First-principles data

compound  space group  case  functional  maximum distance from Mo to its first-shell neighbors [Å]  mean transverse strain ε_trans [%]
orthorhombic WMoN2  Pmm2, orthorhombic  uniaxial strain ∥ [100]: -0.75%  r²SCAN  2.238  0.180